- Rh5Cr3 in Amm2, no. 38, j: 0.85, double counting: fixed, bands: r2scan, kelvin: 600: r2SCAN+DMFT at 600 K with J = 0.85 eV and a fixed double counting, paramagnetic paramagnetic DMFT band gap 0.0 eV, maximum single-axis long-lived local moment of the paramagnetic phase from DMFT 2.77 μB, largest equal-time local moment along one axis in DMFT 3.31 μB